Simulation summary

[r2SCAN-D4/SMD//B3LYP-D4] breaking of the Al–O bond in the [Al(OH)3-OSi(OH)3]⁻ cluster model of aluminum silicate by aqueous HF2⁻, 3 extra explicit H2O, [etchant] = 1 M, incoming ligand coordinates to the metal first (remark: this method missed its lab check; continuum solvation is poor at so high a charge; includes the metal's uptake of water; the metal may hold too few waters; forms with a further bridge, which can be much lower, were left out): Gibbs energy of the first transition state relative to the separated reactants (Al-F forms and H transfer, 25 °C) = 17.1 kJ/mol, Gibbs energy of the second transition state relative to the separated reactants (Al-F forms, 25 °C) = -22.5 kJ/mol
[LC-ωPBE-D3(BJ)/SMD//B3LYP-D4] wet-chemical oxidation of the Si-Si bond in the silicon model cluster Si(OH)3-Si(OH)3 by aqueous H2O2, 1 M etchant, +3 explicit H2O, multi-step oxidation (remark: this method missed its lab check; in ωB97M-V/SMD it lies below a neighboring minimum, so is no barrier from that side): Gibbs energy of the first transition state relative to the separated reactants (Si-O forms and H transfer, 25 °C) = 75.8 kJ/mol
[r2SCAN-D4/SMD//B3LYP-D4] the aqueous cleavage of the Si-C bond of SiF3-CH=CH2 (a cluster model of a low-k film, as made or after a plasma) by HF2⁻, 3 further explicit waters, etchant at 1 mol/L, associative path (remark: this method missed its lab check; no saddle was found, so a constrained structure stands in for it): Gibbs energy of the first transition state relative to the separated reactants (Si-F forms, 25 °C) = 27.1 kJ/mol
[LC-ωPBE-D3(BJ)/SMD//B3LYP-D4] aqueous cleavage of the Ge-Ge bond of GeH2-Ge on an edge of a ten-atom cage cut from germanium and capped with H, as on a (100) face (a cluster model of germanium) by HF2⁻, 3 extra explicit H2O, [etchant] = 1 M, direct route, no adduct (remark: this method missed its lab check; no saddle was found, so a constrained structure stands in for it): Gibbs energy of the first transition state relative to the separated reactants (Ge-F forms, Ge-Ge breaks and 2 H transfers, 25 °C) = 172.9 kJ/mol
[ωB97M-V/SMD//B3LYP-D4] aqueous reaction in which H2O2 combined with NH3 oxidizes the silicon–silicon bond of Si(SiH3)3-SiH3 (a molecular model of silicon), extra explicit H2O: 3, etchant: 1 M and preassociated, oxidation: multistep (remark: this method missed its lab check; the vibrations don't confirm a saddle): Gibbs energy of the first transition state relative to the separated reactants (Si-O forms, 25 °C) = 61.2 kJ/mol
[r2SCAN-D4/SMD//B3LYP-D4] aqueous SiF3-OSiH3 + F⁻ reaction (Si–O cleavage, SiO2 cluster model), no additional explicit waters, 1 M etchant, associative pathway (remark: this method missed its lab check; the vibrations don't confirm a saddle; with so few waters the separated reactants lie too high, so the etchant seems too reactive): Gibbs energy of the first transition state relative to the separated reactants (Si-F forms, 25 °C) = 15.0 kJ/mol
[r2SCAN-D4/SMD//B3LYP-D4] aqueous-phase oxidation of GeH(SiH3)F-SiH3 (a cluster representing SiGe) at the Ge-Si bond by the HO2⁻ ion, 1 M etchant, +3 explicit H2O, multi-step oxidation (remark: this method missed its lab check; no saddle was found, so a constrained structure stands in for it): Gibbs energy of the first transition state relative to the separated reactants (25 °C) = 22.2 kJ/mol
[ωB97M-V/C-PCM//B3LYP-D4] OH⁻-induced Si–Si bond breaking in SiH(OSiH3)2–SiH3 in water (cluster model for native silicon oxide), with 3 extra explicit water molecules and 1 M etchant, via an associative route (remark: this method missed its lab check): Gibbs energy of the first transition state relative to the separated reactants (Si-O forms and H transfer, 25 °C) = 34.1 kJ/mol
[ωB97M-V/SMD//B3LYP-D4] aqueous-phase F⁻ attack that cleaves the Si–N bond of the SiN_x model cluster SiF3-N(SiH3)2, with 4 extra explicit water molecules and 1 M etchant, via an associative route (remark: this method missed its lab check; no saddle was found, so a constrained structure stands in for it; in ωB97M-V/SMD it lies below a neighboring minimum, so is no barrier from that side): Gibbs energy of the first transition state relative to the separated reactants (Si-F forms, 25 °C) = 28.9 kJ/mol
[ωB97M-V/C-PCM//B3LYP-D4] corner-site SiF-Si bond of a Si10 cluster model of H-terminated Si(111), oxidized in water by ClO⁻, 1 M etchant, +3 explicit H2O, multi-step oxidation (remark: this method missed its lab check; the vibrations don't confirm a saddle): Gibbs energy of the first transition state relative to the separated reactants (Si-O forms, 25 °C) = 41.0 kJ/mol